Simulation summary

- Li2RaSnSe4 in I-42m: PBEsol lattice constant a 7.131 Å, lattice constant c 8.583 Å, density 5.133 g/cm³, mean distance to the nearest neighbour 2.665 Å, mean distance from Li to its 4 nearest neighbours 2.646 Å
- Ir2La2P3Pt2 in I-4m2, tetragonal, neutral vacancy on the platinum sublattice, 36-atom simulation cell, with respect to the elemental phases: r2SCAN formation energy 1.7 eV
- Ge3Si3N8 in Cc: revPBE0 volume 11 Å³/atom
- CuSb3Sn2 in Cc, monoclinic, substitutional germanium impurity at the tin site (site 2 of 2), 1 in every 12 substituted: HSE06 density of states within about 0.4 eV of the Fermi level 0.056 states/eV per atom
- AgAl3Cu in P-3m1, trigonal: r2SCAN density of states within about 0.2 eV of the Fermi level 0.241 states/eV per atom
- Lu3Ni2Pb3Pd in P-62m, hexagonal: SevenNet-l3i5 (machine-learned potential) elastic Debye temperature 160.5 K
- HfPtPd2 in I4/mmm, (100) surface, 9.9 Å film: BEEF-vdW work function 4.5 eV
- WMoGe2, (11-20) film, about 10 Å thick, with C for the outermost Ge: r2SCAN density of states within about 0.2 eV of the Fermi level 0.459 states/eV per atom
- AlTi2W in P4/mmm, tetragonal, (110) face, 9.1 Å thick: rMS-RPBEl work function 4.5 eV
- CuNb2Zn3 in P6_3/mmc, hexagonal, (10-10) face, 4.3 Å thick: BEEF-vdW work function 4.3 eV
- Sc4PtAu2Zn in R-3m, (11-20) surface, 9.4 Å film: HSE06 calculated band gap 0.0 eV
- RaHN in I4mm, neutral Ra vacancy, 24-atom cell: r2SCAN mean outward shift of the defect site's first shell of neighbours -0.327 Å, largest shift of a host atom 1.110 Å
- Al2Ga4P3Sb3 in Pm, monoclinic, neutral aluminum-on-gallium antisite defect (next to 3 P and 1 Sb), 24-atom supercell: PBEsol calculated gap between filled and empty levels 0.000 eV
- AgCdGaSe3 in Cc, monoclinic: HSE06 density 5.517 g/cm³, mean distance to the nearest neighbour 2.481 Å, lattice constant a 7.378 Å, lattice constant b 12.58 Å, lattice constant c 7.378 Å, β of the conventional cell 112.1 °
- Ca5Pb3 in P6_3/mcm, hexagonal, substitutional silver impurity at the lead site, 1 in every 12 substituted: HSE12s density of states within about 0.4 eV of the Fermi level 0.407 states/eV per atom
- AsNSr2Zn in P2_1/m, monoclinic, (100) face, 13.0 Å thick: TM calculated band gap 0.4 eV
- BGa2P3 in Cm, monoclinic, (010) face, 10.9 Å thick: r2SCAN electron affinity 4.9 eV
- MoReS4 in Pm, monoclinic, isolated sheet, 2-layer: rev-vdW-DF2 ionization energy 4.6 eV
- Ag5Ca2Zn5 in Pmmm, orthorhombic, neutral vacancy on the calcium sublattice (next to 6 Ag and 12 Zn), 24-atom supercell: r2SCAN mean outward shift of the defect site's first shell of neighbours -0.017 Å, largest shift of a host atom 0.144 Å
- AlBa2Ca4Pb in P-1, triclinic: PET-OMat-S (machine-learned potential) transverse speed of sound in a polycrystal 1.863 km/s, elastic Debye temperature 179.6 K
- Al2CuLiSe4 in I-42m, tetragonal, substitutional cadmium impurity at the aluminum site, 1 in every 8 substituted: MACE-MPA-0+D3(BJ) (machine-learned potential) substitution energy 1.2 eV
- BiSbSeTe2 in R-3m, rhombohedral, isolated sheet, 3-layer: r²SCAN+D3(BJ) (remark: doubtful) ionization energy 5.0 eV
- Ba9Ga4 in I4/m, tetragonal, (101) face, 10.4 Å thick: optB88-vdW calculated band gap 0.0 eV
- ScTeSe4 in C2/m, sheet, 3 layers: mBEEF (remark: doubtful: the cells may differ in a second way, such as a distortion that only some of them made, so their differences needn't come from the stated change) work function 6.2 eV
- O4ScY in Cm, monoclinic, (010) face, 8.9 Å thick: PBEsol electron affinity 1.5 eV
- HfNbZn8Zr2 in Cm, monoclinic, neutral vacancy on the zirconium sublattice (next to 1 Nb, 12 Zn and 3 Zr), 36-atom supercell: vdW-DF3-opt1 density of states within about 0.4 eV of the Fermi level 0.810 states/eV per atom
- Cr3V in P4/mmm, tetragonal, neutral vacancy on the vanadium sublattice, 32-site supercell, μ_V at the V-rich limit: r2SCAN formation energy 4.2 eV
- As2CuPdSr2 in P-6m2, hexagonal, neutral arsenic-on-copper antisite defect, 24-atom supercell: v2-sregTM (remark: doubtful) density of states within about 0.4 eV of the Fermi level 0.256 states/eV per atom
- Hf2Ir in Fd-3m, cubic, substitutional niobium impurity at the hafnium site (6-fold site), 1 in every 16 substituted: PET-OMAD-S (machine-learned potential) substitution energy 0.7 eV
- GePdPt in P31m, trigonal, substitutional gallium impurity at the germanium site (next to 6 Pd and 3 Pt), 1 in every 9 substituted: r2SCAN lattice constant a 6.589 Å, lattice constant c 3.676 Å, mean distance from the doped site to its 9 nearest neighbours 2.639 Å, change in volume per atom -0.103 %
- Zr4NbNi5Sn5 in R3m, Cd substituting for Sn (site 5 of 5), 1 in 15: r2SCAN lattice constant a 4.300 Å, lattice constant c 52.73 Å, mean distance from the doped site to its 4 nearest neighbours 2.706 Å, change in volume per atom 0.004 %
- CuAgSi4P6 in Cm: r2SCAN bulk modulus 99 GPa